GaZn2Ti3 (100) surface (Cmmm, #65), 7.9 Å thick film | vdW-DF2 | electronic density of states near the Fermi level (within about 0.2 eV) 1.219 states/eV per atom
WSrO4 (C2/c, #15) | TPSSh | calculated widest gap in the density of states around EF 5.432 eV | calculated E_LUMO − E_HOMO 5.432 eV